Within ωB97M-V//ωB97X-D3(BJ), the gas-phase formation of Ga(CH3CH2O)(C2H5)2 and C2H6 from Ga(C2H5)3 and CH3CH2OH by protonolysis is found to have a κ_Eckart (highest TS, 100 °C) of 3.6, a κ_Eckart (highest TS, 200 °C) of 2.2, a κ_Eckart (highest TS, 300 °C) of 1.7 and a κ_Eckart (highest TS, 400 °C) of 1.5.
the bimolecular gas-phase insertion step SiCl2 + W(CH3)6 → W(SiCl2CH3)(CH3)5 was studied in ωB97M-V//ωB97X-D3(BJ) (ωB97X-V for some structures), where its κ_Eckart (highest TS, 100 °C) equals 1, its κ_Eckart (highest TS, 200 °C) equals 1, its κ_Eckart (highest TS, 300 °C) equals 1 and its κ_Eckart (highest TS, 400 °C) equals 1.
CuI + N2O → CuOI + N2 (O transfer, gas phase) was studied in ωB97M-V//ωB97X-D3(BJ) (remark: spin-contaminated), where its quantum tunnelling correction factor at 100 °C from the Eckart model for the singlet pathway's highest transition state equals 1.4, its quantum tunnelling correction factor at 200 °C from the Eckart model for the singlet pathway's highest transition state equals 1.2, its quantum tunnelling correction factor at 300 °C from the Eckart model for the singlet pathway's highest transition state equals 1.2 and its quantum tunnelling correction factor at 400 °C from the Eckart model for the singlet pathway's highest transition state equals 1.1.
the gas-phase ligand exchange Ni(CH2CHCH2)Cp + SiF4 → NiCpF + SiF3CH2CHCH2 was studied in ωB97M-V//ωB97X-D3(BJ), where its Eckart-barrier tunnelling transmission coefficient at 100 °C for the highest saddle point along the triplet reaction path equals 1, its Eckart-barrier tunnelling transmission coefficient at 200 °C for the highest saddle point along the triplet reaction path equals 1, its Eckart-barrier tunnelling transmission coefficient at 300 °C for the highest saddle point along the triplet reaction path equals 1 and its Eckart-barrier tunnelling transmission coefficient at 400 °C for the highest saddle point along the triplet reaction path equals 1.
Within ωB97M-V//ωB97X-D3(BJ), the gas-phase formation of MoO2(PH2)Cl and HCl from MoO2Cl2 and PH3 by protonolysis is found to have a κ_Eckart (highest TS, 100 °C) of 1.5, a κ_Eckart (highest TS, 200 °C) of 1.3, a κ_Eckart (highest TS, 300 °C) of 1.2 and a κ_Eckart (highest TS, 400 °C) of 1.1.
the vapor-phase conversion of Ti(CH3)Cl3 and Al(C2H5)3 into Ti(C2H5)Cl3 and Al(C2H5)2(CH3) by exchange of ligands was studied in ωB97M-V//ωB97X-D3(BJ), where its κ_Eckart (highest TS, 100 °C) equals 1, its κ_Eckart (highest TS, 200 °C) equals 1, its κ_Eckart (highest TS, 300 °C) equals 1 and its κ_Eckart (highest TS, 400 °C) equals 1.
Within ωB97M-V//ωB97X-D3(BJ), the vapor-phase conversion of PtCl2(CO)2 and GeH4 into PtHCl(CO)2 and GeH3Cl by exchange of ligands is found to have a κ_Eckart (highest TS, 100 °C) of 1, a κ_Eckart (highest TS, 200 °C) of 1, a κ_Eckart (highest TS, 300 °C) of 1 and a κ_Eckart (highest TS, 400 °C) of 1.
the gas-phase formation of VO(NH2NH)Cl2 and HCl from VOCl3 and N2H4 by protonolysis was studied in ωB97M-V//ωB97X-D3(BJ), where its κ_Eckart (highest TS, 100 °C) equals 1, its κ_Eckart (highest TS, 200 °C) equals 1, its κ_Eckart (highest TS, 300 °C) equals 1 and its κ_Eckart (highest TS, 400 °C) equals 1.
Within ωB97M-V//ωB97X-D3(BJ), the gas-phase ligand exchange Rh(C2H4)2(acac) + GeH4 → RhH(C2H4)2 + GeH3OC(CH3)(CHC(CH3)(O)) (acac: acetylacetonate) is found to have a κ_Eckart (highest TS, 100 °C) of 1, a κ_Eckart (highest TS, 200 °C) of 1, a κ_Eckart (highest TS, 300 °C) of 1 and a κ_Eckart (highest TS, 400 °C) of 1.
Within ωB97M-V//ωB97X-D3(BJ), the gas-phase protolysis MoCp2Cl2 + CH3OH → Mo(CH3O)Cp2Cl + HCl is found to have a κ_Eckart (highest TS, 100 °C) of 1, a κ_Eckart (highest TS, 200 °C) of 1, a κ_Eckart (highest TS, 300 °C) of 1 and a κ_Eckart (highest TS, 400 °C) of 1.
Within ωB97M-V//ωB97X-D3(BJ), the oxidative addition reaction [Cu(acac)] + CH3OH → [CuH(CH3O)(acac)] in the gas phase (acac: acetylacetonate) is found to have a κ_Eckart (highest TS, 100 °C) of 1, a κ_Eckart (highest TS, 200 °C) of 1, a κ_Eckart (highest TS, 300 °C) of 1 and a κ_Eckart (highest TS, 400 °C) of 1.
the gas-phase insertion SiCl(CH3)3 + GeH2 → CH3GeH2SiCl(CH3)CH3 was studied in ωB97M-V//ωB97X-D3(BJ), where its κ_Eckart (highest TS, 100 °C) equals 1, its κ_Eckart (highest TS, 200 °C) equals 1, its κ_Eckart (highest TS, 300 °C) equals 1 and its κ_Eckart (highest TS, 400 °C) equals 1.
the gas-phase reaction Ru(cod)(CO)2 + SiH2Cl2 → RuH(SiHCl2)(cod)(CO)2 (cod: 1,5-cyclooctadiene) was studied in ωB97M-V//ωB97X-D3(BJ), where its κ_Eckart (highest TS, 100 °C) equals 1, its κ_Eckart (highest TS, 200 °C) equals 1, its κ_Eckart (highest TS, 300 °C) equals 1 and its κ_Eckart (highest TS, 400 °C) equals 1.
the ligand-exchange channel leading from Si(CH3)3(N(CH3)2) + SiCl(CH3)3 to SiCl(CH3)2(N(CH3)2) + Si(CH3)4 in the gas phase was studied in ωB97M-V//ωB97X-D3(BJ), where its κ_Eckart (highest TS, 100 °C) equals 1, its κ_Eckart (highest TS, 200 °C) equals 1, its κ_Eckart (highest TS, 300 °C) equals 1 and its κ_Eckart (highest TS, 400 °C) equals 1.
Within ωB97M-V//ωB97X-D3(BJ), the gas-phase addition Mo((CH3)3CN)2Cl2 + Si2H6 → Mo(SiH3NC(CH3)3)((CH3)3CN)(SiH3)Cl2 is found to have a κ_Eckart (highest TS, 100 °C) of 1.1, a κ_Eckart (highest TS, 200 °C) of 1, a κ_Eckart (highest TS, 300 °C) of 1 and a κ_Eckart (highest TS, 400 °C) of 1.
Within ωB97M-V//ωB97X-D3(BJ), the gas-phase protolysis Sc(Me-amd)Cp2 + HI → Sc(Me-amd)CpI + CpH (Me-amd: N,N'-dimethylacetamidinate) is found to have a κ_Eckart (highest TS, 100 °C) of 1.7, a κ_Eckart (highest TS, 200 °C) of 1.4, a κ_Eckart (highest TS, 300 °C) of 1.2 and a κ_Eckart (highest TS, 400 °C) of 1.2.
Within ωB97M-V//ωB97X-D3(BJ), the gas-phase silylation Ni(CH2CHCH2)Cp + SiHCl3 → Ni(SiCl3)Cp + CH3CHCH2 is found to have a quantum tunnelling correction factor at 100 °C from the Eckart model for the singlet pathway's highest transition state of 1.5, a quantum tunnelling correction factor at 200 °C from the Eckart model for the singlet pathway's highest transition state of 1.3, a quantum tunnelling correction factor at 300 °C from the Eckart model for the singlet pathway's highest transition state of 1.2 and a quantum tunnelling correction factor at 400 °C from the Eckart model for the singlet pathway's highest transition state of 1.1.
Within ωB97M-V//ωB97X-D3(BJ), the gas-phase formation of BBrI2 and HBr from BBr2I and HI by protonolysis is found to have a κ_Eckart (highest TS, 100 °C) of 1.7, a κ_Eckart (highest TS, 200 °C) of 1.4, a κ_Eckart (highest TS, 300 °C) of 1.2 and a κ_Eckart (highest TS, 400 °C) of 1.2.
the gas-phase oxidative addition of CH4 to CuI to form CuH(CH3)I was studied in ωB97M-V//ωB97X-D3(BJ), where its Eckart-barrier tunnelling transmission coefficient at 100 °C for the highest saddle point along the triplet reaction path equals 3.8, its Eckart-barrier tunnelling transmission coefficient at 200 °C for the highest saddle point along the triplet reaction path equals 2.1, its Eckart-barrier tunnelling transmission coefficient at 300 °C for the highest saddle point along the triplet reaction path equals 1.6 and its Eckart-barrier tunnelling transmission coefficient at 400 °C for the highest saddle point along the triplet reaction path equals 1.4.
the gas-phase ligand exchange Ir(acac)3 + AlH3 → IrH(acac)2 + AlH2(acac) (acac: acetylacetonate) was studied in ωB97M-V//ωB97X-D3(BJ), where its κ_Eckart (highest TS, 100 °C) equals 1, its κ_Eckart (highest TS, 200 °C) equals 1, its κ_Eckart (highest TS, 300 °C) equals 1 and its κ_Eckart (highest TS, 400 °C) equals 1.
Within ωB97M-V//ωB97X-D3(BJ), the vapor-phase conversion of WHF5 and SiH4 into WH2F4 and SiH3F by exchange of ligands is found to have a κ_Eckart (highest TS, 100 °C) of 1, a κ_Eckart (highest TS, 200 °C) of 1, a κ_Eckart (highest TS, 300 °C) of 1 and a κ_Eckart (highest TS, 400 °C) of 1.
the gas-phase abstraction Zn(C2H5)2 + O → Zn(C2H4)(C2H5) + OH was studied in ωB97M-V//ωB97X-D3(BJ), where its κ_Eckart (highest TS, 100 °C) equals 1, its κ_Eckart (highest TS, 200 °C) equals 1, its κ_Eckart (highest TS, 300 °C) equals 1 and its κ_Eckart (highest TS, 400 °C) equals 1.
the reaction MoI4(g) + SiH3N(CH3)2(g) → Mo(N(CH3)2)I3(g) + SiH3I(g) (ligand exchange) was studied in ωB97M-V//ωB97X-D3(BJ), where its κ_Eckart (highest TS, 100 °C) equals 1, its κ_Eckart (highest TS, 200 °C) equals 1, its κ_Eckart (highest TS, 300 °C) equals 1 and its κ_Eckart (highest TS, 400 °C) equals 1.
Within ωB97M-V//ωB97X-D3(BJ), the gas-phase protolysis MoCp2Cl2 + HI → MoCpCl2I + CpH is found to have an Eckart-barrier tunnelling transmission coefficient at 100 °C for the highest saddle point along the triplet reaction path of 2.3, an Eckart-barrier tunnelling transmission coefficient at 200 °C for the highest saddle point along the triplet reaction path of 1.7, an Eckart-barrier tunnelling transmission coefficient at 300 °C for the highest saddle point along the triplet reaction path of 1.4 and an Eckart-barrier tunnelling transmission coefficient at 400 °C for the highest saddle point along the triplet reaction path of 1.3.